Computed values

Calculations on YGa3N4 [Pmmm] (keeping the YIn3N4 lattice) with RPBE yield a theoretical band gap of 0.00 eV.

With PBE, we obtain for ordered Ca0.5Sr0.5TiO3 [Amm2] a volume of 12.2 Å³/atom.

Calculations on ordered AlP0.5As0.25Sb0.25 [Pmm2] with LDA yield a hole mass (harmonic mean over directions) of 0.364 m_e.

Calculations on PbGe7 [Pmm2] with GFN1-xTB (tight binding) yield a volume of 26.1 Å³/atom.